Calculated properties

Formula	Symmetry	Case	Functional	Mean outward relaxation of the nearest neighbours around the defect [Å]	Largest host-atom relaxation distance [Å]
orthorhombic molybdenum(VI) oxide	Pnna, No. 52	Va_O⁰ (next to 2 Mo), 32-site supercell	GGA-PBEsol	0.087	0.249
cubic In₂LiPt	Fm3̄m, No. 225	Va_Li⁰, 32-site supercell	GGA-PBE	-0.089	0.089
orthorhombic B₄CrMo₂Ti	Amm2, No. 38	Va_Mo⁰, 24-site supercell	GGA-PBE	-0.022	0.069
HfTiSe4	P-3m1	neutral Ti vacancy, 24-atom cell	PBE+D3(BJ)	-0.018	0.087
hexagonal Ga₂SeTe	P6₃mc, No. 186	Va_Se⁰, 32-site supercell	r2SCAN+D3(BJ)	-0.088	0.530
rhombohedral STeZn₂	R3m, No. 160	S_Te⁰, 28-site supercell	r²SCAN	-0.218	0.226
monoclinic GeN₈Si₂Sn₃	Pm, No. 6	Va_N⁰ (site 1 of 8), 28-site supercell	GGA-PBEsol	-0.053	0.335
tetragonal AgSb₃Ta₂	P4̄m2, No. 115	Va_Sb⁰ (5-fold site), 24-site supercell	GGA-PBEsol	0.052	0.089
tetragonal AlN₄Sc₃	I4/mmm, No. 139	Va_Sc⁰ (site 2 of 2), 32-site supercell	GGA-PBE	0.120	0.169
TiNbAl6	C2/m	neutral Al vacancy (next to 8 Al, 1 Nb and 3 Ti), 24-atom cell	r²SCAN	-0.032	0.101
TaNbC	P2/m	neutral Ta vacancy, 24-atom cell	DFT-LDA	0.072	0.091
trigonal MgS₃Zn₂	P3m1, No. 156	Va_Zn⁰ (site 1 of 2), 24-atom supercell under +1% (0001) biaxial strain ({111} of the parent cubic lattice)	DFT-LDA	-0.027	0.168
hexagonal Al₅Rh₂	P6₃/mmc, No. 194	Va_Rh⁰ (9-fold site), 28-site supercell	GGA-PBEsol	-0.079	0.170
tetragonal Ge₂HfO₈Zr	P422, No. 89	Va_Ge⁰, 24-site supercell	GGA-PBEsol	0.108	0.163
zinc-blende indium arsenide	-	Va_In⁰, 32-site supercell	r²SCAN	-0.214	0.214
Mo4S3Se3Te2	P3m1	neutral Se-on-S antisite (site 1 of 3), 36-atom cell	PBE+D3(BJ)	0.042	0.044
monoclinic AlGa₄Sb₅	Cm, No. 8	Sb_Ga⁰ (site 3 of 4), 30-site supercell	GGA-PBE	0.251	0.274
monoclinic CoNi₂Si₆	C2/m, No. 12	Va_Co⁰, 36-site supercell	r²SCAN	-0.076	0.081
monoclinic Bi₂S₃Sb₂Te₃	Cm, No. 8	Va_Bi⁰ (next to 6 S), 30-site supercell	r2SCAN+D3(BJ)	0.280	0.981
trigonal C₂MoSi	P3m1, No. 156	Va_Si⁰ (site 1 of 2), 32-site supercell	r²SCAN	0.230	0.235
HgBa2CuO4	P4/mmm	neutral O vacancy (5-fold site), 32-atom cell	GGA-PBEsol	-0.122	0.134
Sb4Te5Se	P1	neutral Sb vacancy (site 3 of 4), 30-atom cell	PBE+D3(BJ)	-0.035	0.187
InAuSb2	P3m1	neutral Sb-on-In antisite, 36-atom cell	GGA-PBEsol	0.043	0.113
trigonal AlGa₂P₃	P3m1, No. 156	Al_Ga⁰ (site 1 of 2), 54-site supercell	GGA-PBE	-0.005	0.005
rhombohedral AlBe₂GaIr₄	R3̄m, No. 166	Va_Be⁰, 32-site supercell	r²SCAN	-0.001	0.051
ScNbB2	Pmc21	neutral Sc vacancy, 32-atom cell	GGA-PBE	0.026	0.095
triclinic GeSi₉	P1, No. 1	Va_Si⁰ (site 5 of 9), 30-site supercell	GGA-PBEsol	-0.286	0.538
C54 titanium disilicide	Fddd, No. 70	Va_Si⁰, biaxially strained by +2.4% in the (001) plane, cell of 36 atoms	GGA-PBE	-0.020	0.114
orthorhombic GeO₄Ti	Cmmm, No. 65	Ge_Ti⁰, 24-site supercell	GGA-PBEsol	-0.032	0.043
tetragonal triiron phosphide	I4̄, No. 82	Va_Fe⁰ (next to 10 Fe and 4 P), 32-site supercell	GGA-PBEsol	-0.026	0.096
monoclinic O₈Ti₃Zr	Pm, No. 6	Va_O⁰ (site 8 of 8), 24-site supercell	GGA-PBEsol	0.024	0.214
monoclinic HfSSe	P2/m, No. 10	S_Se⁰, 24-site supercell	PBE+D3(BJ)	-0.022	0.024